DFT (PBEsol) predicts that Te2 Ti6 Zn1 (P-62m) has a ΔHf of -0.42 eV/atom.

r2SCAN meta-GGA gives Pd-site Pt in As4 Ni1 Pd1 Sr2 (Pm) (1/4 substitution) a N(E) within ~0.4 eV of EF of 0.383 states/eV per atom.

DFT (PBEsol) predicts that a (001) slab of Mn2 S4 V1 (C2/m) (film thickness 10.4 Å) has a N(E) within ~0.2 eV of EF of 0.738 states/eV per atom, a spin polarization around the Fermi energy of -9.78 % and a maximum local spin moment of 2.625 μB.

DFT-LDA gives a neutral missing S atom (next to 1 Hf and 2 Zr) in a sheet of Hf1 S3 Se3 Zr2 (27-atom supercell) (remark: doubtful) a vacuum work function of 5.27 eV.

r2SCAN meta-GGA gives Al1 Ir2 Ti1 Y1 (I-4m2) a ΔHf of -0.98 eV/atom.

HISS gives S2 Sc2 Te1 (Immm) a calculated bandgap energy of 2.01 eV.

DFT (PBEsol) gives a neutral Sr antisite on the Zn site in Pt1 Sr1 Zn1 (P4/nmm) (24-atom supercell) a N(E) within ~0.4 eV of EF of 0.372 states/eV per atom.

HSE06 hybrid DFT gives a neutral missing Ag atom (12-fold site) in Ag4 Ge2 Sc3 (P31m) (27-atom supercell, referenced to the pure elements) (remark: doubtful: it includes the strain energy of another functional's geometry) a formation energy of 0.26 eV.

DFT (PBEsol) gives Ba4 Br5 Sb1 (C2/m) an average volume per atom of 38.9 A^3/atom.

r2SCAN meta-GGA gives a (100) slab of I1 Mg1 Sb1 Se2 (C2/m) (film thickness 6.6 Å) a calculated Eg^dir of 1.217 eV.

r2SCAN meta-GGA predicts that the (010) surface of InGa4AsSb4 (Cm) (8.6 Å film) has an IP of 4.83 eV.

vdW-DF3-opt2 gives a (101) thin film of Ni1 Ti2 (~14 Å slab cut parallel to {310} of the cubic parent structure, with Sc occupying the outermost Ti sites) a N(E) within ~0.2 eV of EF of 0.928 states/eV per atom.

HSE06 hybrid DFT predicts that a neutral H interstitial in Al2 Si2 Yb1 (P-3m1) (30-atom supercell) has a N(E) within ~0.4 eV of EF of 0.149 states/eV per atom.

rev-vdW-DF2+SOC gives Ce2 Cl2 Ge1 (P-3m1) a maximum local spin moment of 0.790 μB and a highest atom-resolved orbital moment mL in absolute value of 0.676 μB.

MS2 predicts that Ta substituting for Y in 2H-YCuO2 (P63/mmc) (25% Ta) (remark: doubtful) has a M_tot per cell of 0.469 μB and a maximum local spin moment of 0.281 μB.

r²SCAN+rVV10 gives In-site Pb in Ca1 Cl3 In1 (Cmcm) (1/6 substitution) (remark: doubtful: the result may have an error that comes from the set-up or the analysis) an average distance from the impurity site to the 8 nearest atoms of 3.277 Å.

DFT (PBEsol) predicts that a neutral missing C atom in hafnium indium carbide MAX phase (32-atom supercell, referenced to the pure elements) has a formation energy of 3.53 eV.

r²SCAN+rVV10 gives S-site P (site 2 of 3) in Pt2 S3 Se5 V2 (Cm) (1/6 substitution) a M_tot per cell of 3 μB and a maximum local spin moment of 1.167 μB.

r²SCAN+D3(BJ) gives a (10-11) slab of Cu3 Pd3 Pt1 (R-3) (film thickness 11.0 Å) a vacuum work function of 4.89 eV.

DFT-LDA predicts that Co1 Pd1 Rh2 Sc4 (C2/m) has a N(E) within ~0.4 eV of EF of 0.593 states/eV per atom.

r2SCAN meta-GGA gives Ag1 Ni2 Zr2 (P4/mbm) a ΔHf of -0.37 eV/atom.

HSE06 hybrid DFT predicts that a (100) slab of Ir2 La2 P3 Pt2 (I-4m2) (film thickness 6.1 Å) (remark: doubtful: it includes the strain energy of another functional's geometry) has a surface energy γ of 1.64 J/m^2.

r2SCAN meta-GGA gives Y-site Ca (14-fold site) in Ir1 Mg3 Y4 (P4/mmm) (1/16 substitution) an a-axis lattice constant of 3.587 Å, a cell length c of 15.98 Å, an average distance from the impurity site to the 14 nearest atoms of 3.539 Å and a volume change per atom of 0.928 %.

HSE12s predicts that F6 Fe1 Mg1 Sn1 (C2) has an orientationally averaged effective hole mass (harmonic average) of 6.878 mₑ and a maximum local spin moment of 3.606 μB.